Computed values

r2SCAN predicts that a Ga atom (bonded to 5 O; 2.50 Å from the defect) at interstitial H (charge -1; as a hydroxyl; nearest metals Ga at 2.5 Å, Ga at 2.5 Å, Ga at 2.5 Å, In at 2.5 Å and Ga at 3.1 Å) in amorphous oxide of In and Ga in the atomic ratio 1:1 (remark: such values missed their lab check; a learned potential made the glass; metals trap two of the electrons, and in HSE06 such forms are almost never as stable as charge +1; includes a lasting rearrangement of the glass) has a ⁷¹Ga C_Q of 13.5 MHz and an electric field gradient asymmetry parameter of 0.61. r2SCAN+rVV10//rev-vdW-DF2 predicts that surface decomposition of Al(CH₃)₂ClF* to Al(CH₃)₂Cl* + F* on the Al termination of RuAl(100) (remark: the same calculation in rev-vdW-DF2 missed its lab check) has an Ea from the adsorbed reactant of 0.55 eV. r2SCAN predicts that germanium [Fd-3m] (in shear on (111) along [11-2], other stresses relaxed) has a lowest Christoffel eigenvalue ρv² over all propagation directions at 24.5% shear strain of 4.8 GPa. scalar-relativistic r2SCAN predicts that an isolated K⁰–Tl⁰ atom pair (lowest electronic state found, classical scattering by the repulsive part of the potential, K striking Tl at rest, by laboratory energy) (remark: not checked against measurements) has a Sn at 119 eV of 155 eV Å², a Sn at 357 eV of 281 eV Å², a Sn at 1191 eV of 505 eV Å² and a Sn at 3574 eV of 784 eV Å². r2SCAN+rVV10 gives the reaction SnCl2(g) → SnCl2* (addition to dangling bonds; the Sn atom bridges the two sites) at neighbouring atoms of two dimers in one row (bare Ge and bare Ge) on clean Si(001)-2x1 (2.36 nm² cell) (remark: other bonds change too; the saddle covers only part of the step; the saddle may be that of another motion) a zero-point correction to Ea from the adsorbed state of 0.00 eV and a ZPE contribution to the saddle-point energy relative to the separated reactants of 0.04 eV. optB88-vdW//rev-vdW-DF2 predicts that Si-terminated NiSi₂(111) with an adsorbed O atom (remark: the same calculation in rev-vdW-DF2 missed its lab check) has an energy of formation from H₂O(g) and H₂(g) of -0.22 eV. r2SCAN gives the hydrogen interstitial in aluminium [Fm-3m] (remark: not checked against measurements) a defect formation energy relative to the lowest-energy H site of 0.00 eV. PBEsol gives Ba-doped monoclinic ZrO₂ (P21/c) with Ba on 3.12% of cation sites and charge-compensating vacancies on 1.56% of O sites (stress-free, one quasi-random Zr31BaO63 cell) a one third of the trace of the static dielectric tensor at fixed strain of 21.1, a smallest principal component of the clamped static dielectric tensor of 17.4, an intermediate principal clamped static permittivity ε^S of 22.4 and a highest principal static k value at fixed strain of 23.4. PBEsol gives polar orthorhombic (Pca21) Hf0.5Zr0.5O2 with Y on 6.25% of the cation sites and compensating vacancies on 1.56% of the O sites ((111) film at -1% biaxial strain, one quasi-random Hf15Zr15Y2O63 cell, uniform polarization reversal with the polar and spacer layers swapping roles) (remark: not checked against measurements) a ferroelectric switching barrier of 46.6 meV per formula unit, an energy of the switched state relative to the initial state, with the dopant sites unchanged of 18.8 meV per formula unit and a Ps = ΔP/2 along the c axis of 51.0 μC cm⁻². r2SCAN gives an O atom (bonded to 3 Zn; to 1 In and 3 Zn without the defect; 3.03 Å from the defect) at an O vacancy (charge 0; the missing O was bonded to 3 In and 1 Zn; nearest metals Zn at 1.8 Å, In at 2.0 Å, In at 2.5 Å, In at 2.7 Å and Zn at 2.8 Å) in amorphous oxide of In and Zn in the atomic ratio 1:1 (remark: not checked against measurements; a learned potential made the glass; with the core hole its sign may differ) an O 1s BE shift (initial state only) vs. mean O BE of the defect-free film of -0.04 eV and an initial-state O 1s core-level binding energy shift relative to the same atom in the defect-free structure of -0.28 eV. RPBE-D3//r2SCAN+rVV10 gives N₂O adsorbed on Si(111)-(1×1)-H with monolayer H termination of the top Si atoms (coverage 0.87 per nm², intact) (remark: not checked against measurements; at best metastable, as a reacted form is lower in r2SCAN+rVV10) an electronic adsorption energy ΔE_ads, exothermic negative of -0.13 eV. ωB97M-V//ωB97X-D3(BJ) gives the product complex of the gas-phase silylation Cu(iPr-amd) + SiH4 → Cu(SiH3) + HiPr-amd (singlet; HiPr-amd: N,N'-diisopropylacetamidine, iPr-amd: N,N'-diisopropylacetamidinate) (remark: not checked against measurements) an enthalpy relative to the separated reactants at 298 K of -150.1 kJ/mol. rev-vdW-DF2 predicts that the elementary step CH₃CHCH₂* + * → CH₃CHCH* + H* on Rh(211) (remark: this method missed its lab check) has an Ea from the adsorbed reactant of 0.45 eV and a transition-state energy referenced to the vapor-phase reactant of -1.23 eV. rev-vdW-DF2 gives H₂(ads) → 2 H(ads) on Ir(111) covered with 5.8 CO nm⁻² (1.03 nm² cell) (remark: the saddle is mainly another motion than the bond's breaking) a TS bond distance of the cleaving H–H bond of 0.77 Å, a magnitude of the imaginary vibrational wavenumber at the saddle point, slab kept rigid of 309 cm^-1, a q_ads(TS), net Bader charge of 0.02 e and a zero-point energy correction to the forward activation energy of 0.00 eV. r2SCAN-D4//ωB97X-D3(BJ) predicts that gas-phase negative ion formation via e⁻ + TeOBr → TeBr + O⁻ (remark: not checked against measurements) has a 0 K thermochemical threshold energy of 2.30 eV. HSE06 on r2SCAN+rVV10 geometries predicts that antipolar orthorhombic (Pbca) Hf0.5Zr0.5O2 with La on 12.5% of the cation sites and Nb on 12.5% of the cation sites (stress-free, one quasi-random Hf12Zr12La4Nb4O64 cell) (remark: not checked against measurements) has an energy above the polar orthorhombic phase (Pca2_1) of 5.6 meV per formula unit. PBEsol gives the band of the torsion of OH bonded to Si (mixed with the bend of OH bonded to Hf; 2 modes per cell) at the reacting site after the step Hf-O-H* + SiCl4 → Hf-O-SiCl3* + HCl (earlier: HfCl4 binds at O-H and loses Cl as HCl, then H2O replaces the grafted group's Cl with OH, releasing HCl (three times)) on α-cristobalite SiO2(101) with 4.9 single silanols per nm² (1.6 nm² cell) (remark: not checked against measurements; a dipole slope is far from the other methods'; the product may have lower forms) an IIR per cell (E ⊥ surface) of 34 km/mol. LAK on r2SCAN geometries predicts that an O atom (bonded to 2 In and 1 Ga; 3.54 Å from the defect) at interstitial H (charge -1; as a hydroxyl; nearest metals Ga at 2.4 Å, In at 2.7 Å, In at 2.8 Å, Zn at 3.0 Å and In at 3.0 Å) in a-In–Ga–Zn–O with cation ratio In:Ga:Zn = 1:1:2 (remark: such values missed their lab check; a learned potential made the glass; it may ionize in a larger cell; metals trap two of the electrons, and in HSE06 such forms are almost never as stable as charge +1; includes a lasting rearrangement of the glass) has a ¹⁷O NMR quadrupolar coupling parameter C_Q of 3.46 MHz. HSE06 on r2SCAN geometries gives an O vacancy (charge +1; the missing O was bonded to 3 In; nearest metals In at 1.9 Å, In at 2.1 Å, In at 2.3 Å, In at 3.4 Å and In at 3.4 Å) in amorphous oxide of In and Ga in the atomic ratio 2:1 (remark: not checked against measurements; a learned potential made the glass; this form is never the stable one in HSE06) an rms EPR linewidth ΔB_rms (whole pattern, In, Ga and H hyperfine structure) of 326.2 mT, an RMS field spread σB of the whole In, Ga and H EPR hyperfine pattern about its center of gravity (largest single-nucleus contribution excluded) of 71.6 mT and a participation ratio P of the spin distribution (~180-atom cell, whole cell = 1) of 0.042. HSE06 (partly with r2SCAN force constants) + T-matrix and Boltzmann transport gives the arsenic interstitial in c-boron nitride (charge -1, no free-carrier scattering) (remark: the same calculation in r2SCAN missed its lab check on dopants that give free carriers; the defect's scattering is probably a little low; rough, as it's largely extrapolated to long waves; from a small supercell, whose images affect the defect strongly) a lattice thermal conductivity κL (300 K, 1e21 defects/cm³) of 82.7 W/m-K. r2SCAN+rVV10 predicts that HCl-adsorbed a-Al₂O₃ (14.4 HCl/nm², initially bare surface) (1.11 nm² cell) (remark: a rebuilt layer, which a real surface needn't reach; from a provisional projection; one patch of a glass that a learned potential made) has an average ICOHP per intact O–Al backbond prior to modification, for raised surface O coordinated to 1 added H of -6.35 eV and an ICOHP_avg of retained O–Al back bonds following the modification step (lifted surface O coordinated by 1 introduced H) of -5.22 eV. r2SCAN+rVV10 gives OH adsorbed on bare NiSi(010), in the setting Pnma, whose b is the shortest axis (coverage 0.89 per nm², intact) (remark: the thin slab distorts; the surface is metastable, as it has a lower form) a shortest bond from adsorbate O to surface Si of 1.65 Å and a largest Δd(O-H) on adsorption of -0.010 Å. CCSD(T)//ωB97X-D3(BJ) predicts that gaseous TaMe3 (name: trimethyltantalum) (remark: not checked against measurements; a ground state's spin is unsure; spin-contaminated) has a vertical electron affinity of 0.22 eV. PBEsol at r2SCAN's lattice gives interstitial N in β-Si3N4 [P63/m] (charge 0, C1 but nearly Cs symmetry, local vibrational mode: the highest of 2, mainly a stretch of N-N) a harm. freq. of 1512 cm^-1. r2SCAN+rVV10 gives a regular Si-O bond near the interface of HfO2/SiO2 on Si(001) (1.7 Å into the amorphous SiO2 from interface 1, the upper (001) face of Si against SiO2, total charge 0, reaction: among the atoms of Si-O + H2, a step that breaks Hf-H and H-H and forms O-H and Si-H) (remark: one path at one site in one model; a more direct path may be much lower; not checked against measurements) an ETS − E(site⁰) − E(H₂, gas) of 2.63 eV. r2SCAN gives the F-43m InAs host with cadmium incorporated at 3.7% of the indium lattice positions (6.6×10²⁰ cm⁻³) (periodic array of neutral dopants, at the undoped r2SCAN+rVV10 lattice, no spin-orbit coupling) (remark: not checked against measurements) a number of free holes per dopant atom of 1. rev-vdW-DF2 on r2SCAN+rVV10 geometries predicts that one Au atom on free-standing monolayer h-BN with a 21.8° tilt boundary of pentagons and heptagons, with B-B bonds (remark: the same calculation in r2SCAN+rVV10 missed its lab check) has a binding strength at the deepest site, measured from the isolated atom (positive if bound) of 1.31 eV, an energy at the penetration transition state, referenced to the free atom of 3.28 eV, a most favorable site energy, adatom on the perfect sheet as reference of -0.94 eV and an energy at the through-sheet saddle point with respect to an adatom on the defect-free sheet of 3.65 eV. ωB97M-V//ωB97X-D3(BJ) gives gas-phase negative ion formation via e⁻ + HSO₂ → S(O)H + O⁻ (remark: not checked against measurements) a 0 K thermochemical threshold energy of 2.26 eV. r2SCAN predicts that a Ga atom (bonded to 4 O; 3.63 Å from the defect) at an O vacancy holding one H (charge +1; as H on metal; the missing O was bonded to 1 In, 1 Ga and 2 Zn; nearest metals Zn at 1.7 Å, Zn at 1.9 Å, Ga at 2.2 Å, In at 2.5 Å and Zn at 3.1 Å) in amorphous InGaZnO4 of low density (4.75 g/cm³) (remark: such values missed their lab check; a learned potential made the glass) has a ⁷¹Ga C_Q of 15.1 MHz and an electric field gradient asymmetry parameter of 0.83. HSE06 predicts that V_O–N complex near the a-Al₂O₃/a-In₃GaZn₂O₈ interface (0.4 Å into the amorphous Al2O3 from interface 2) (remark: one site in one model) has a net magnetic moment (spin only) in charge state +3 of 2 Bohr magnetons, a shortest bond length of the N atom, to O, charge state +3 of 1.233 Å, an IAO charge on the nitrogen atom (q = +3) of -0.20 e and a maximum Hirshfeld spin moment on a single atom (N), charge state +3 of 1.15 Bohr magnetons. r2SCAN predicts that an extra Mo atom in amorphous Zr2Al2O7 (charge +3, mean over cells) (remark: a learned potential made the glass; a saddle is unconfirmed) has a Mo Bader charge, transition-state configuration of migration of 1.77 e, a transition-state total magnetic moment for migration of 3 Bohr magnetons, a dNN(Mo) at the migration transition state of 1.96 Å and an E_strain(TS) of the amorphous host, migration of 8.08 eV. ωB97M-V//ωB97X-D3(BJ) predicts that the gas-phase dissociation Cu(OEt)⁻ → Cu + OEt⁻ (remark: not checked against measurements) has an E_diss at 0 K of 1.94 eV.